Simulation summary

wurtzite AlN(0001) film sandwiched between Al-terminated CoAl(001) electrodes under short-circuit conditions, 8 cation layers thick, CsCl-type CoAl strained to match the film, abrupt interfaces, single domain
functional: LDA on r²SCAN+rVV10 geometries
remark: the same calculation in r2SCAN+rVV10 missed its lab check; includes any change in the interface's bonding
change in electron Schottky barrier height on polarization reversal (P away from minus toward the electrode): -1.03 eV

gas-phase dissociative electron attachment e⁻ + Ir(acac) → Ir + acac⁻, acac: acetylacetonato
functional: ωB97M-V//ωB97X-D3(BJ)
remark: not checked against measurements; includes a large, rough spin-orbit shift
thermodynamic energy threshold E$_{thr}$ at 0 K: 0.38 eV

amorphous In-Ga-Zn oxide (In:Ga:Zn = 4:2:3), O vacancy (charge +1; the missing O was bonded to 1 In, 1 Ga and 1 Zn; nearest metals Ga at 1.7 Å, In at 2.0 Å, Zn at 2.3 Å, In at 3.2 Å and Zn at 3.4 Å)
functional: r²SCAN
remark: not checked against measurements; a learned potential made the glass; this form is never the stable one in HSE06
standard deviation σ of the entire In, Ga and H hyperfine pattern in ESR: 82.8 mT
rms width of the whole ESR spectrum from In, Ga and H hyperfine coupling with the dominant nucleus omitted: 43.5 mT
spin participation number divided by the number of atoms in the cell (N ≈ 170): 0.057

splitting of the silicon model compound Si(OH)$_{3}$-SiH$_{2}$OH at the Si-Si bond by HF in water, 3 additional explicit H₂O, etchant at 1 mol L⁻¹, associative reaction path
functional: r²SCAN-D4/SMD//B3LYP-D4
remark: this method missed its lab check
Gibbs energy of activation at 25 °C taken as the largest increase from the reactants or any preceding minimum: 75.8 kJ/mol
per-bond log10 TST rate (rate in s⁻¹) for 1 M etchant at T = 25 °C: -0.5

isolated neutral C–Nb diatomic system, for the lowest-energy unrestricted determinant found
functional: scalar-relativistic r²SCAN
remark: spin-contaminated, so the true ground state's may differ
twice the total spin projection (2S_z) at 1 Å: 1
twice the total spin projection (2S_z) at 1.5 Å: 1

gaseous SiMe2Cl2, name: dichlorodimethylsilane
functional: ωB97M-V//ωB97X-D3(BJ)
cation relaxation energy (E$_{relaxed}$ − E$_{neutral}$ geometry): -0.55 eV

antiparallel bilayer of InSe in AbbA CbbC stacking, site letters run upward through the stack, cations lowercase and anions uppercase
functional: optB86b-vdW
remark: not checked against measurements; sensitive to the choice of valence shells
energy relative to AbbA BaaB stacking: -7.91 meV per unit cell
vertical separation between the closest atomic planes of neighboring layers: 2.957 Å

amorphous HfSiO$_{4}$ network, one Ar atom, deepest energy well in a single cell, centered 3.01 Å from the closest atom of the undisturbed matrix, with a closest contact of 3.07 Å between Ar and O
functional: rev-vdW-DF2 on r²SCAN+rVV10 geometries
remark: not checked against measurements; a learned potential made the glass
E$_{sol}$ (vs. free gas, < 0 if bound): -0.17 eV

β-Si3N4(0001) with 6.0 NH2 and 6.0 NH per nm², reaction N-H* + Ti(OiPr)4 → N-Ti(OiPr)3* + iPrOH (first ligand exchange), 1.50 nm² cell
functional: r²SCAN+rVV10
TS distance between the H and O atoms that become bonded: 1.18 Å
TS distance between the Ti and N atoms that become bonded: 2.11 Å
TS bond length of the N–H bond that is cleaved: 1.34 Å
TS bond length of the Ti–O bond that is cleaved: 2.19 Å
lower bound on ν$_{imag}$ at the transition state: 1013 cm^-1

H-terminated Si(111) (one H per surface Si atom), etch step (*Si)3SiH + CF3(g) → (*Si)3Si• + CHF3(g) (CF3• taking H), periodic slab with a lateral area of 1.15 nm²
functional: HSE06-D3(BJ)//r²SCAN+rVV10
remark: not checked against measurements
reactant adsorption energy (negative if bound): -0.15 eV
overall reaction energy (isolated reactants to isolated products): -1.25 eV
reaction energy from separated reactants to adsorbed products: -1.41 eV
E$_{des}$ of the gaseous product: 0.15 eV

the reaction Rh(CH3CH(CH2)CH3)(PF3)2* + H* → Rh(PF3)2* + CH3CH(CH3)CH3* on Al/Rh-terminated RhAl(110)
functional: harmonic transition-state theory on rev-vdW-DF2
remark: this method missed its lab check on barriers
log10(k$_{f}$/s⁻¹) at 200 °C, per site at unit coverages: 9.3
log10(k$_{f}$/s⁻¹) at 300 °C, per site at unit coverages: 10.0
log10(k$_{f}$/s⁻¹) at 400 °C, per site at unit coverages: 10.4
log10 of the reverse rate constant in s⁻¹ at 300 °C, per site at unit coverages: 2.6

bare TiN(100) surface, reaction MoF6 → MoF5* + F* at a full inhibitor layer of bis(dimethylamino)dimethylsilane (bound by SiMe2(NMe2)2 → SiC4H12N* + C2H6N*; 1.1 per nm²), lateral cell area: 1.78 nm²
functional: r²SCAN+rVV10
remark: not checked against measurements; its electronic state is in doubt
energy change of reaction from isolated reactants to adsorbed products: -6.92 eV

5-atom silver nucleus on the surface of monolayer WSe$_{2}$, energetically best mounded or standing shape
functional: r²SCAN+rVV10
remark: the program warned about an electronic state
closest Ag···Ag contact within the cluster: 2.66 Å
shortest interatomic distance to Se in the surface: 2.72 Å
net atomic charge summed over the cluster, Bader method: 0.26 e
cluster-projected net spin moment, Hirshfeld scheme: 0.5 μ_B
energy to detach the cluster from the support with its shape held frozen (positive if bound): 1.92 eV

amorphous In-Ga-Zn oxide (In:Ga:Zn = 2:2:1), Zn atom (bonded to 5 O at 1.89 to 2.22 Å), defect-free, quenched sample 6
functional: LAK on r²SCAN geometries
remark: such values missed their lab check; a learned potential made the glass; the sign means little, as η is near 1
nuclear quadrupole coupling constant C_Q of ⁶⁷Zn: -31.7 MHz

rutile GeO$_{2}$ (P4$_{2}$/mnm, no. 136), interstitial P (P$_{\mathrm{i}}$)
functional: HSE06
remark: a lower state may be missing; an unsure finite-size correction; the host's gap may be too narrow; this method missed its lab check
(+5/+3) defect level above the top of the valence band: 2.16 eV
(+5/+3) defect level below the bottom of the conduction band: 1.65 eV

clean C54-TiSi$_{2}$(001), reaction [CH3O]* + Ru(tmm)(CO)3 → [CH3O]Ru(tmm)(CO)2* + CO (Ru(tmm)(CO)3 = tricarbonyl(trimethylenemethane)ruthenium) at a full inhibitor layer of trimethoxy(propyl)silane (bound by Si(nPr)(OMe)3 → SiC5H13O2* + CH3O*; 1.3 per nm²), 1.57 nm² supercell, gas pressure 10 Pa
functional: transition-state theory on r²SCAN+rVV10
remark: not checked against measurements; a higher saddle may lie on the way; a spectator ligand has slipped on or left its metal; an unconfirmed saddle; other bonds change too; the by-product is still bonded; the separated products may be too high; the slab has a lower form; with estimated vibrations
log₁₀ of the net reaction rate per surface site (s⁻¹) at 150 °C, side reactions ignored: -13.6
log₁₀ of the net reaction rate per surface site (s⁻¹) at 250 °C, side reactions ignored: -10.9
log₁₀ of the net reaction rate per surface site (s⁻¹) at 350 °C, side reactions ignored: -9.1